Simulation summary

| Formula | Symmetry | Functional | Formation energy [eV per atom] |
|---|---|---|---|
| cubic copper cobalt sulfide | Fd-3m | r²SCAN | -0.52 |
| Mg4RuIrGe2 | P-6m2 | r²SCAN | -0.39 |
| rhombohedral Al2ZnCu4Zr | R-3m | r²SCAN | -0.25 |
| monoclinic PuScLi2S4 | P2/m | r²SCAN | -1.94 |
| tetragonal Cu2SrSiP | I4mm | r²SCAN | -0.55 |
| tetragonal Al4PdLa2Ge2 | I4/mmm | r²SCAN | -0.73 |
| orthorhombic lutetium sulfide | Pnma | r²SCAN | -2.27 |
| DyTlPo2 | R-3m | r²SCAN+rVV10 | -0.98 |